Q: What does r²SCAN give for SrPdCuGa2 [P4/nmm]?
A: The perceptual lightness L* is 88, the CIELAB a* is 0.00, the CIE b* is 10 and the colour coordinate C* (CIELAB) is 10.

Task: estimate the r²SCAN result for tetragonal ZrNbIr6 [P4/mmm, tetragonal].
Answer: perceptual lightness L* 80, CIELAB a* -2, CIE b* -4 and colour coordinate C* (CIELAB) 4